With HSE12, we obtain for the neutral point defect V<sub>Cr</sub> (4-fold site) in triclinic Cr<sub>3</sub>AgO<sub>8</sub> (chromium silver oxide) [P-1] (36-atom cell) (remark: doubtful) a calculated largest gap near E<sub>F</sub> of 1.650 eV, a calculated energy separation between the highest filled and lowest empty states of 1.650 eV, a net spin magnetic moment per cell of 3 Bohr magnetons and a largest on-site spin moment of 1.859 Bohr magnetons. Calculations on a neutral O vacancy (site 1 of 4) in Mg2CuAs2O8 [P-1] (26-atom cell) with mTASK yield a calculated largest gap near E<sub>F</sub> of 3.064 eV and a calculated energy separation between the highest filled and lowest empty states of 1.697 eV. Calculations on the point defect Cu<sub>Sn</sub> in ilmenite CdSnO<sub>3</sub> [R-3] (1 in 8) with DD-RSH-CAM yield a calculated largest gap near E<sub>F</sub> of 2.691 eV, a calculated energy separation between the highest filled and lowest empty states of 0.000 eV, a net spin magnetic moment per cell of 1 Bohr magnetons and a largest on-site spin moment of 1.391 Bohr magnetons. Measurements on undoped CdSnO3 (ilmenite, R-3) find a band gap of 3.07 eV. With mBEEF, we obtain for the point defect Cd<sub>Ag</sub> in rhombohedral Sr<sub>2</sub>AgO<sub>2</sub>Br [R-3m] (1 in 4) a calculated largest gap near E<sub>F</sub> of 2.319 eV and a calculated energy separation between the highest filled and lowest empty states of 0.182 eV. With hybrid DFT (HSE06), we obtain for monoclinic SrPb<sub>2</sub>Te<sub>3</sub> (strontium lead telluride) [C2/m] a calculated largest gap near E<sub>F</sub> of 1.752 eV and a calculated energy separation between the highest filled and lowest empty states of 1.752 eV. With DD-r2SCANH, we obtain for the point defect Ru<sub>Si</sub> in wurtz-stannite Cu<sub>2</sub>HgSiS<sub>4</sub> (1 in 4) a calculated largest gap near E<sub>F</sub> of 1.308 eV and a calculated energy separation between the highest filled and lowest empty states of 1.308 eV. Calculations on a neutral O vacancy (5-fold site) in Ac2CoSnO6 [C2/m] (30-atom cell) with hybrid DFT (HSE06) (remark: not the ground state) yield a calculated largest gap near E<sub>F</sub> of 2.719 eV, a calculated energy separation between the highest filled and lowest empty states of 2.719 eV, a net spin magnetic moment per cell of 9 Bohr magnetons and a largest on-site spin moment of 2.664 Bohr magnetons. Calculations on Sb substituting for Zn (next to 4 Te) in Zn5SSe2Te2 [I-4m2] (1 in 15) with DFT (r2SCAN) yield a calculated largest gap near E<sub>F</sub> of 0.636 eV and a calculated energy separation between the highest filled and lowest empty states of 0.119 eV. Calculations on the neutral point defect V<sub>Al</sub> in tetragonal LiAgAl<sub>2</sub>Se<sub>4</sub> (lithium silver aluminum selenide) [I-42m] (40-atom cell) with DFT (PBEsol) (remark: doubtful: the moment doesn't fit the electron count, so bands are partly filled on this k-mesh) yield a calculated largest gap near E<sub>F</sub> of 1.438 eV and a calculated energy separation between the highest filled and lowest empty states of 0.000 eV. With hybrid DFT (HSE06), we obtain for a neutral Sr vacancy (site 1 of 2) in Sr2GeO4 [P21/m] (28-atom cell) a calculated largest gap near E<sub>F</sub> of 3.195 eV, a calculated energy separation between the highest filled and lowest empty states of 1.495 eV, a net spin magnetic moment per cell of 2 Bohr magnetons and a largest on-site spin moment of 0.572 Bohr magnetons. With hybrid DFT (HSE06), we obtain for trigonal Sc<sub>5</sub>AlN<sub>6</sub> (scandium aluminum nitride) [P-3m1] a calculated largest gap near E<sub>F</sub> of 1.090 eV and a calculated energy separation between the highest filled and lowest empty states of 1.090 eV. With DFT (r2SCAN), we obtain for the point defect Se<sub>P</sub> in hexagonal Ca<sub>3</sub>BPO<sub>3</sub> [P6<sub>3</sub>/mmc] (1 in 6) (remark: doubtful: the moment doesn't fit the electron count, so bands are partly filled on this k-mesh) a calculated largest gap near E<sub>F</sub> of 2.708 eV and a calculated energy separation between the highest filled and lowest empty states of 0.000 eV.